DFT results

| compound | symmetry | theory | result |
|---|---|---|---|
| Be1 Sb2 Si2 | Pmma | r²SCAN+rVV10 | density 4.42 g/cm³; energy above competing phases 46 meV/atom; cohesive energy 3.78 eV/atom; states at Fermi level 0.07 per eV per atom |
| Bi5 Fe7 O18 | C2 | r²SCAN | net moment 0.17 μB/atom |
| F6 Nb1 Sn1 | Cmce | HSE06+D3 | calculated least direct gap 3.73 eV; density 5.02 g/cm³ |
| Bi3 Cl1 O2 S1 Se1 | P4/nmm | HSE | calculated least direct gap 1.14 eV |